Computed values

Calculations on a free-standing ZrO2 slab (parent phase: polar orthorhombic Pca21, orientation: (010), cation layers: 6) (polar axis c, with 1 × (O added as a peroxide) on each face per 27 Å² cell) with r2SCAN+rVV10 (remark: not checked against measurements) yield an interlayer relaxation between cation layers 1 and 2 relative to the bulk (numbered from the surface, averaged over both faces) of 8.5 %, an interlayer relaxation between cation layers 2 and 3 relative to the bulk (numbered from the surface, averaged over both faces) of -0.3 % and an interlayer relaxation between cation layers 3 and 4 relative to the bulk (numbered from the surface, averaged over both faces) of 0.3 %.
With r2SCAN+rVV10, we obtain for a slab model of the tetragonal Hf0.5Zr0.5O2 (001) surface (P42/nmc, free-standing, 6 cation layers) (indexed on a 3.6 × 3.6 × 5.2 Å cell, Hf and Zr in alternate planes, at +1.5% biaxial strain, bare, held to its symmetry) (remark: this method missed its lab check; keeps its phase only while its symmetry is held) an interlayer relaxation between cation layers 1 and 2 relative to the bulk (numbered from the surface, averaged over both faces) of 1.7 %, an interlayer relaxation between cation layers 2 and 3 relative to the bulk (numbered from the surface, averaged over both faces) of 1.0 % and an interlayer relaxation between cation layers 3 and 4 relative to the bulk (numbered from the surface, averaged over both faces) of 0.6 %.
Calculations on a slab model of the tetragonal HfO2 (100) surface (P42/nmc, free-standing, 8 cation layers) (indexed on a 3.6 × 3.6 × 5.2 Å cell, 2×1 cell, bare) with r2SCAN+rVV10 (remark: this method missed its lab check; the film left that phase as it relaxed, and what it became depends on the search) yield an interlayer relaxation between cation layers 1 and 2 relative to the bulk (numbered from the surface, averaged over both faces) of -34.9 %, an interlayer relaxation between cation layers 2 and 3 relative to the bulk (numbered from the surface, averaged over both faces) of 38.6 %, an interlayer relaxation between cation layers 3 and 4 relative to the bulk (numbered from the surface, averaged over both faces) of -26.9 % and an interlayer relaxation between cation layers 4 and 5 relative to the bulk (numbered from the surface, averaged over both faces) of 33.0 %.